Simulation summary

ωB97X-D3(BJ) gives gaseous GeH2(OMe2) (name: (dimethyl ether)dihydridogermanium) a charge on the Ge atom from Hirshfeld population analysis (HPA) of 0.03 e, a Hirshfeld partial charge of each terminal H ligand at the Ge center of -0.12 e and a Hirshfeld charge on the dimethyl ether ligand of 0.21 e. PBE0-D3(BJ)//ωB97X-D3(BJ) gives the gas-phase reaction SiCl(CH3)3 + SiF(OH)(OSiH3)2 → Si(CH3)3(OSiF(OSiH3)2) + HCl (second reactant: a molecular model of a silanol beside a fluoride; surface modeled: silica) (remark: not checked against measurements) an enthalpy of activation at 298 K (singlet pathway, from separated reactants) of 101.5 kJ/mol. RPBE//rev-vdW-DF2 predicts that the reaction CH2C* → CH2* + C* on Si-terminated HfSi(210) (axes b < c < a) (remark: not checked against measurements; the surface itself rearranges) has a reaction energy for separately adsorbed reactants and products of 1.10 eV. harmonic transition-state theory on r2SCAN+rVV10//rev-vdW-DF2 predicts that SiH$_{2}$CH$_{3}$(a) → CH$_{3}$(a) + SiH$_{2}$(a) at the Si-terminated TaSi$_{2}$(10-12) surface (remark: the same calculation in rev-vdW-DF2 missed its lab check on barriers) has a log10 k$_{fwd}$ (s⁻¹) at 200 °C of 1.6, a log10 k$_{fwd}$ (s⁻¹) at 300 °C of 3.7, a log10 k$_{fwd}$ (s⁻¹) at 400 °C of 5.1 and a log₁₀(k_−1/s⁻¹), reverse step, per site with θ = 1 for each reacting adsorbate, T = 300 °C of 3.1. r2SCAN gives the 12 O atoms (those within 4 Å of the defect) at an O vacancy holding one H (charge -1; as H on metal; the missing O was bonded to 2 Ga and 2 Zn; nearest metals Zn at 1.9 Å, Ga at 2.1 Å, Ga at 2.1 Å, Zn at 2.2 Å and Zn at 3.2 Å) in amorphous Ga-Zn oxide (Ga:Zn = 1:1) (remark: not checked against measurements; a learned potential made the glass; metals trap two of the electrons, and in HSE06 such forms are almost never as stable as charge +1; without the cell's charged background, about 0.2 eV higher per unit of positive charge) a mean O 1s binding energy shift in the initial-state approximation, relative to the same atoms without the defect of -0.18 eV. r2SCAN gives H at a vacancy trap on the Al sublattice of nickel monoaluminide in Pm-3m, No. 221 (H adjacent to 2 Ni and 2 Al, one Ni_Al antisite formed by Ni vacating its own site) a lowest of the three local vibrational mode energies of H (host atoms fixed) of 107 meV, a second-lowest of the three local vibrational mode energies of H (host atoms fixed) of 145 meV and a highest vibrational mode energy ħω of H (host atoms fixed) of 157 meV. r2SCAN+rVV10//rev-vdW-DF2 gives vanadium hemicarbide in Pbcn, No. 60 (remark: not checked against measurements) a ΔH$_{f}$(298 K), harmonic approximation of -0.589 eV per atom. transition-state theory on HSE06-D3(BJ)//r2SCAN+rVV10 predicts that the reaction Si-H* + GeH4 → Si-GeH3* + H2 on dimerized (100) face of Si$_{0.5}$Ge$_{0.5}$ (2×1 reconstruction, every dimer atom singly H-terminated) (1.22 nm² supercell, gas pressure 10 Pa) (remark: r2SCAN+rVV10 missed its lab check on sticking probabilities; one random arrangement of the alloy; other bonds change too; with estimated vibrations) has a log10[k(250 °C)/s⁻¹] for the adsorbed precursor state reacting of -9.2. rev-vdW-DF2 predicts that the reaction [Al(N(CH3)2)3]2(g) + Ti(N(CH3)2)2Cl2(g) → TiAl(s) + Al(N(CH3)2)Cl2(g) + 1/2 HN(CH3)2(g) + 13/2 CH3NCH2(g) + 3 H2(g) (remark: this method missed its lab check, putting depositions too far uphill) has an electronic energy of reaction of 11.68 eV, a free energy of reaction, ΔG$_{r}$, at 200 °C and a partial pressure of 1 bar for each gas of 3.88 eV, a free energy of reaction, ΔG$_{r}$, at 300 °C and a partial pressure of 1 bar for each gas of 2.50 eV and a free energy of reaction, ΔG$_{r}$, at 400 °C and a partial pressure of 1 bar for each gas of 1.11 eV. r2SCAN+rVV10 predicts that the band of the bend of AsH bonded to three Ga (12 modes per cell) on GaAs(110) passivated with one OH group on every outermost Ga and one H atom on every outermost As (in-plane cell area of 1.4 nm²) has a harmonic vibrational frequency (intensity-weighted average) of 542 cm^-1 and a harmonic band position after H → D exchange of 391 cm^-1. r2SCAN-D4//ωB97X-D3(BJ) gives the gas-phase addition MoO2I2 + SiH4 → Mo(SiH3O)(OH)I2 (remark: not checked against measurements) an enthalpy change of the reaction at 298 K of -42.4 kJ/mol. r2SCAN+rVV10//rev-vdW-DF2 gives the reaction NiCp2(g) + 3 SiH2I2(g) → NiSi2(s) + SiI2(g) + 5 C2H2(g) + 2 H2(g) + 2 HI(g) + 2 I(g) (remark: this method missed its lab check, putting depositions too far uphill) an electronic energy of reaction of 15.63 eV, a free energy of reaction, ΔG$_{r}$, at 200 °C and a partial pressure of 1 bar for each gas of 9.75 eV, a free energy of reaction, ΔG$_{r}$, at 300 °C and a partial pressure of 1 bar for each gas of 8.65 eV and a free energy of reaction, ΔG$_{r}$, at 400 °C and a partial pressure of 1 bar for each gas of 7.53 eV. HSE06 on r2SCAN geometries predicts that an O atom (bonded to 2 In and 2 Zn; 3.66 Å from the defect) at interstitial H (charge -1; as a hydroxyl; nearest metals In at 2.6 Å, In at 2.7 Å, In at 2.9 Å, Ga at 3.1 Å and In at 3.3 Å) in low-density amorphous InGaZnO$_{4}$ (5.53 g/cm³) (remark: such values missed their lab check; a learned potential made the glass; metals trap two of the electrons, and in HSE06 such forms are almost never as stable as charge +1) has a ¹⁷O quadrupolar coupling constant C_Q of 3.68 MHz. r2SCAN+rVV10 predicts that the reaction Si-OH + HF → Si-F + H2O of one molecule with one Si-OH bond in Si$_{36}$O$_{75}$H$_{6}$ model of amorphous SiO$_{2}$ with a 1:6 OH-to-Si ratio (one representative site: d(Si–O) = 1.61 Å, ∠Si–O–H = 127°, attacked Si neighbors 4 O, leaving O neighbors 1 H + 1 Si) (remark: the glass is a bond-switching model; the highest of 2 saddles) has a zero-point vibrational energy (ZPVE) correction to the saddle-point energy relative to the free molecule and the gas-free glass of 0.03 eV. CCSD(T)//ωB97X-D3(BJ) gives the dissociative ionization channel Ga(allyl)(g) + e⁻ → Ga⁺(g) + allyl(g) + 2 e⁻ (remark: not checked against measurements) a thermochemical threshold at 0 K of 8.25 eV. transition-state theory on rev-vdW-DF2//r2SCAN+rVV10 gives the reaction H(g) + Cl* → HCl(g) (abstraction by a radical) at a surface Si atom at a step's edge on 4H-SiC(000-1) with bilayer-height steps and H termination away from the reaction site (neighbouring Si capped by H, 2.62 nm² simulation cell) (remark: r2SCAN+rVV10 missed its lab check on barriers) a common logarithm of the barrier-crossing frequency per free site, in s⁻¹, from the gas at 1 Torr and 1100 °C of 4.6, a common logarithm of the barrier-crossing frequency per free site, in s⁻¹, from the gas at 1 Torr and 1350 °C of 4.8 and a common logarithm of the barrier-crossing frequency per free site, in s⁻¹, from the gas at 1 Torr and 1600 °C of 4.9. r2SCAN predicts that brittle cleavage parallel to the (110) crystallographic plane of metallic rhodium in Fm-3m, No. 225 (fracture between adjacent planes of atoms initially 1.34 Å apart) (remark: r2SCAN probably overstates the clean faces' magnetism) has a max. atomic magnetic moment (rigid opening displacement δ = 1.05 Å) of 0.60 μ_B, a max. atomic magnetic moment (rigid opening displacement δ = 1.4 Å) of 0.75 μ_B, a max. atomic magnetic moment (rigid opening displacement δ = 1.9 Å) of 0.87 μ_B, a max. atomic magnetic moment (rigid opening displacement δ = 2.6 Å) of 0.93 μ_B, a max. atomic magnetic moment (rigid opening displacement δ = 3.6 Å) of 0.94 μ_B and a largest local moment μ$_{max}$ in the unrelaxed, widely separated halves of 0.94 μ_B. a mean-field microkinetic model on r2SCAN+rVV10//rev-vdW-DF2 (worse than guessing on published processes) predicts that Ir deposition on the Ir(111) substrate by thermal ALD with Ir(acetylacetonate)(CO)$_{2}$, O$_{2}$ and CH$_{3}$OH dosed in that order (doses: 10 Pa for 2 s then 100 Pa for 10 s then 100 Pa for 10 s, with 5 s purges, acac: acetylacetonate) (remark: this model missed its lab check; the model has no sink for the precursor's carbon, so any that stays limits growth; no sign that the precursor is stable) has a maximum deposition temperature within the ALD window, scanned from 50 to 400 °C of 325 °C. HSE06 gives an O atom (bonded to 2 Si at 1.64 to 1.65 Å and 1 Hf at 2.48 Å; 1.7 Å from the defect's centre; 0.7 Å into the amorphous SiO2 from the interface) at an O vacancy (charge +2; 0.2 Å into the monoclinic HfO2 from the interface) in a stack of monoclinic HfO2(001) on amorphous SiO2 (remark: one small model of the interface; includes a wider rearrangement of the stack; atoms move off their sites; the defect has rebonded away from its first site; not converged with the cell's size) an O IAO charge (ground state) of -0.91 e. a collision-limit estimate on ωB97M-V//PBE0-D3(BJ) gives the gas-phase reaction CoCl2(NH3) → CoCl2 + NH3 (remark: not checked against measurements) a common logarithm of an upper bound on the high-pressure-limit rate constant in s⁻¹ at 200 °C of 4.7, a common logarithm of an upper bound on the high-pressure-limit rate constant in s⁻¹ at 300 °C of 6.6 and a common logarithm of an upper bound on the high-pressure-limit rate constant in s⁻¹ at 400 °C of 8.0. rev-vdW-DF2 gives dissociation of adsorbed SiClF into SiF* and Cl* on Si-terminated Mo$_{3}$Si(110) a Si-Cl separation at the saddle point for the dissociating bond of 2.26 angstrom, a ν‡ (magnitude of the imaginary frequency, fixed slab) of 19 cm^-1, a q$_{ads}$(TS), net Bader charge of -0.43 e and a ΔZPE‡ (forward) of -0.02 eV. r2SCAN+rVV10 gives Zr(NMe2)4 adsorbed on Si(100)-(2×1), with one OH and one H on each dimer, and every OH on the same side of the row (coverage 0.85 per nm², reacted: ZrC8H25N4 (with H from the surface, on O)) (remark: not checked against measurements; other products may be lower) a reactive adsorption energy relative to the gas-phase molecule (negative = exothermic) of -2.77 eV. ωB97M-V//r2SCAN+rVV10 gives HBr adsorbed on the β-Si$_{3}$N$_{4}$(0001) surface bearing 6.0 F and 6.0 NH groups per nm² (intact molecule, surface coverage 0.67 nm^-2) (remark: not checked against measurements) a binding energy to the surface (negative if bound) of -0.26 eV. r2SCAN+rVV10 predicts that an inhibitor layer of (diethylamino)trimethylsilane (bound by SiMe3(NEt2) → SiC7H18N* + ½ H2) on clean (110) facet of W (A = 1.48 nm² per cell) (remark: this method missed its lab check on layers' densities and losses; its electronic state is in doubt) has a reaction energy per added molecule from 2 to 2.7 per nm² of 0.30 eV.